Simulation summary

Task: estimate the DFT-r2SCAN result for RbGe3As3 in Pnma.
Answer: ε$_{∞}$ (r2SCAN) 9.02